Calculated properties

clean RuAl(110) slab, F atom (in FS; bonded to S) of reacted SF4 (split into FS (on Ru), F (on Al) and 2 × F (on Al and Ru)), areal coverage of 1.00 per square nanometer; RPBE ΔSCF on r2SCAN+rVV10 geometries (remark: its lab check passed, but had no case like this; other products may be lower); core-level F 1s binding energy (from the Fermi level, calibrated to one measured line): 683.59 eV
aluminum nitride, defect pair of a Hf dopant on an Al site and a missing Al atom, lowest-energy configuration for each charge state; HSE06 hybrid DFT (remark: not checked against measurements); change in formation energy at a hydrostatic volume change of -1.5% (charge -1, Fermi level at the valence band top): 188 meV; change in formation energy at a hydrostatic volume change of +1.5% (charge -1, Fermi level at the valence band top): -197 meV; change in formation energy at -2% biaxial strain in the (001) plane (charge -1, Fermi level at the valence band top): 883 meV; change in formation energy at +2% biaxial strain in the (001) plane (charge -1, Fermi level at the valence band top): -990 meV; change in formation energy at -1% strain under uniaxial stress along [100] in the most favourable orientation (charge -1, Fermi level at the valence band top): 154 meV; change in formation energy at +1% strain under uniaxial stress along [100] in the most favourable orientation (charge -1, Fermi level at the valence band top): -184 meV
the gas-phase reaction WF6 + HOSiH2OSiH2OH → W(OSiH2OSiH2OH)F5 + HF, second reactant: a molecular model of a pair of neighbouring silanols; surface modeled: silica; ωB97X-D3(BJ); activation entropy at 298 K and 1 bar (from separated reactants, singlet path): -180.9 J/(mol K); zero-point contribution to the activation enthalpy (from separated reactants, singlet path): -1.1 kJ/mol
an antiparallel bilayer of SnS2 sliding from AbC AcB to AbC BaC stacking, under a vertical pressure of 1 GPa, sites lettered from the bottom, anions in capitals; HSE06-D3(BJ) on r2SCAN+rVV10 geometries (remark: not checked against measurements); change in the electrostatic potential step (vacuum above minus below): -23.3 mV; switchable 2D polarization (half the magnitude of the change in the vertical dipole per area): 0.103 pC/m
CH$_2$CHCH$_2$(ads) → CH$_2$CHCH(ads) + H(ads) on Si-terminated NiSi$_2$(111); harmonic transition-state theory on optB88-vdW//rev-vdW-DF2 (remark: the same calculation in rev-vdW-DF2 missed its lab check on barriers); log10 of the forward rate constant in s⁻¹ (200 °C): -1.3; log10 of the forward rate constant in s⁻¹ (300 °C): 1.4; log10 of the forward rate constant in s⁻¹ (400 °C): 3.3; log10 of the backward rate constant in s⁻¹ (300 °C, per site at unit coverages): 1.3
amorphous Si$_3$N$_4$, surface groups: 4.3 NH$_2$/nm² + 4.3 NH/nm², reaction N-H* + Ru(EtCp)2 → N-Ru(EtCp)* + EtCpH (Ru(EtCp)2 = bis(ethylcyclopentadienyl)ruthenium) at a full inhibitor layer of HCOOH (bound by HCOOH + NH2* → CHO2* + NH3; 4.3 per nm²), less one molecule per cell,, 1.16 nm² supercell; HSE06-D3(BJ)//r2SCAN+rVV10 (remark: not checked against measurements; an unconfirmed saddle; its edge-sharing tetrahedra may be unusually reactive; one patch of a glass that a learned potential made; the slab has a lower form); transition-state energy (relative to the separated reactants): 1.99 eV; shift of the transition-state energy by the inhibitor (inhibited less uninhibited surface, each at its best site): 0.31 eV
gas-phase reaction RuOF → RuF + O; ωB97M(2)//PBE0-D3(BJ) (remark: not checked against measurements; a ground state's spin is unsure; spin-orbit coupling is treated only roughly); reaction enthalpy at 298 K: 561.2 kJ/mol
CaSi (space group Cmcm), jump of one host Ca atom into a neighboring Ca vacancy, 3.9 Å jump with fractional vector 0, 0, -1; r2SCAN + a wind-force scattering model (remark: this method missed its lab check; the calculated sign isn't robust); electron-wind coefficient K, the wind's effective charge times the resistivity (negative if pushed along the electron flow) (current along the jump): -29 μΩ cm
dissociation of adsorbed CCHCH(O)CHCHC into adsorbed CCHCHC(O)CHC and H on Ru(10$\bar{1}$5); harmonic transition-state theory on rev-vdW-DF2 (remark: this method missed its lab check on barriers); log10 of the forward rate constant in s⁻¹ (200 °C): 3.9; log10 of the forward rate constant in s⁻¹ (300 °C): 5.6; log10 of the forward rate constant in s⁻¹ (400 °C): 6.9; log10 of the backward rate constant in s⁻¹ (300 °C, per site at unit coverages): -2.1
N$_2$H$_4$(ad) → 2 NH$_2$(ad) on Mo(110) (NH precoverage: 7.1 nm⁻²), surface cell area 1.12 nm²; harmonic transition-state theory on r2SCAN+rVV10//rev-vdW-DF2 (remark: the same calculation in rev-vdW-DF2 missed its lab check on clean surfaces' barriers; the layer has a lower arrangement that the search missed; the search may have missed a lower arrangement of the layer; any barrier to entering the layer is left out); log10 of the reaction probability per collision from the gas (300 °C, if the layer doesn't block it): 0.0
Si-N bond breaking by acid hydrolysis (H$_3$O⁺ in water, Si3N4 cluster model Si(NH$_2$)$_3$-N(SiH$_3$)$_2$), explicit solvation by 3 further H2O, 1 mol dm⁻³ etchant, by an associative mechanism; DLPNO-CCSD(T)/CBS//B3LYP-D4 plus ωB97M-V/SMD solvation (remark: this method missed its lab check; in ωB97M-V/SMD it lies below a neighboring minimum, so is no barrier from that side); Gibbs energy of the fourth transition state relative to the separated reactants (H transfer, 25 °C): -14.6 kJ/mol
fully oxygen-covered TiN(111), with the O adatoms extending the N sublattice and a third of them carrying H, C atom (bonded to O and 2 C, and to Ti of the surface) of intact adsorbed hexafluoroacetylacetone (enol), areal coverage of 1.08 per square nanometer; r2SCAN on r2SCAN+rVV10 geometries (remark: an idealized termination; a bond of the surface opens); Bader charge of C (ground state): 0.37 e; Bader charge of C (with the core hole, counting its charge): -0.59 e; adsorbate's gain of Bader electrons with the core hole (which overstates the charge transfer): 0.59
TaF$_3$(ads) → TaF$_2$(ads) + F(ads) on Al-terminated Al$_3$Ta(110); RPBE//rev-vdW-DF2 (remark: this method puts whole depositions too far uphill); reaction energy (each species adsorbed separately): -0.01 eV
gas-phase dissociative ionization e⁻ + Mg(OH)(OEt) → Mg(OH)⁺ + OEt + 2 e⁻; ωB97M-V//ωB97X-D3(BJ) (remark: not checked against measurements; a structure keeps a stray imaginary mode); thermochemical threshold energy at 0 K: 11.36 eV
gas-phase reaction MoO2I2 + NH3 → MoO2I(NH2) + HI; r2SCAN-D4//PBE0-D3(BJ) (remark: not checked against measurements); reaction enthalpy at 298 K: 48.7 kJ/mol
the reaction CH3CHC(O)CHCHC* + O* → CH2CHC(O)CHCHC* + OH* on Rh(211); optB88-vdW//rev-vdW-DF2 (remark: not checked against measurements); reaction energy (each species adsorbed separately): -0.52 eV
Si(100)-p(2×2) (clean, buckled dimers), band of the torsion of CH3 bonded to N (one mode per cell) at the reacting site after the step Hf(NEtMe)4 → Hf(NEtMe)3* + NEtMe*, cell area 1.2 nm²; DFT (PBEsol) (remark: the product may have lower forms); harmonic wavenumber: 310 cm-1
amorphous SiO2 with 4.1 OH per nm², reaction [C2H3O2]* + HfCp(NMe2)3 → NMe2* + [C2H3O2]Hf(C5H5)(NMe2)2 (HfCp(NMe2)3 = (cyclopentadienyl)tris(dimethylamido)hafnium) at a full inhibitor layer of acetic acid (bound by AcOH + OH* → C2H3O2* + H2O; 3.4 per nm²), 1.45 nm² cell; ωB97M-V//r2SCAN+rVV10 (remark: not checked against measurements; an unconfirmed saddle; one patch of a glass that a learned potential made; the slab has a lower form); transition-state energy (relative to the separated reactants): -0.15 eV; activation barrier (from the adsorbed state): 0.72 eV
CH$_3$CH(CH$_3$)NCCH$_3$(ads) → CH$_3$C(CH$_3$)NCCH$_3$(ads) + H(ads) on Si-terminated CoSi$_2$(111); rev-vdW-DF2; C-H distance in the transition state (breaking bond): 1.61 Å; magnitude of the transition state's imaginary frequency (rigid slab): 673 cm-1; net Bader charge on the adsorbate in the transition state: -1.49 e; zero-point correction to the forward barrier: -0.19 eV
Ir(EtCp)(cod) adsorbed on Si-terminated IrSi(011) (axes b < a < c), cod: 1,5-cyclooctadiene; RPBE//rev-vdW-DF2 (remark: the same calculation in rev-vdW-DF2 missed its lab check); adsorption energy (negative if bound): 0.66 eV; formation energy (against Ir(s), CH4(g) and H2(g)): 18.35 eV
SiO$_2$/4H-SiC(11$\bar{2}$0), O atom (bonded to 1 C at 1.37 Å and 1 Si at 1.66 Å with an angle of 114°; bonded to the added C; 2.8 Å into the amorphous SiO2 from the interface) at interstitial C (charge +2; 3.9 Å into the amorphous SiO2 from the interface) in a stack; PBEsol ΔSCF on HSE06 geometries (remark: atoms' shifts narrowly missed their lab check; one small model of the interface; includes a wider rearrangement of the stack; not converged with the cell's size); core-level O 1s binding-energy shift (relative to the same atom without the defect): 0.72 eV; initial-state part of the O 1s shift (relative to the same atom without the defect): 1.06 eV; final-state (screening) part of the O 1s shift (relative to the same atom without the defect): -0.34 eV
Er-doped monoclinic ZrO$_2$ (P21/c) with Er on 18.8% of cation sites and charge-compensating vacancies on 4.69% of O sites, no applied stress, one SQS realization with cell contents Zr$_{26}$Er$_6$O$_{61}$; r2SCAN+rVV10; mean Born effective charge of Er: 3.88 e; mean Born effective charge of Zr: 5.19 e; mean Born effective charge of O: -2.59 e
bare NiSi(010), in the setting Pnma, whose b is the shortest axis, surface Si atom (bonded to 4 Ni and Si, and to Si of the adsorbate; 0.1 Å above the adsorbate-free surface's top heavy atom; one of 2 alike) beside reacted SiI4 (split into I2Si (on Ni and Si) and 2 × I (on Ni and Si)), coverage 0.89 per nm²; RPBE ΔSCF on r2SCAN+rVV10 geometries (remark: its lab check passed, but had no case like this; the thin slab distorts; the surface is metastable, as it has a lower form; other products may be lower); core-level Si 2p3/2 binding energy (from the Fermi level, calibrated to one measured line): 99.15 eV; core-level Si 2p3/2 binding-energy shift (relative to the substrate's own line): -0.53 eV
gas-phase reaction Ir(iPr-amd)(chd) + NH3 → Ir(NH2)(chd) + HiPr-amd, chd: 1,3-cyclohexadiene, iPr-amd: N,N'-diisopropylacetamidinato; r2SCAN-D4//PBE0-D3(BJ) (remark: not checked against measurements); reaction enthalpy at 298 K: 89.3 kJ/mol